ordered Zn0.75Cd0.25S (P-43m) by PET-OMAD-S (machine-learned potential) -> energy of mixing from ZnS and CdS in the F-43m structure 14.13 meV/atom
ordered Zn0.25Cd0.75S (P-43m) by WC (remark: doubtful: it includes the strain energy of another functional's geometry) -> energy of mixing from ZnS and CdS in the F-43m structure 9.732 meV/atom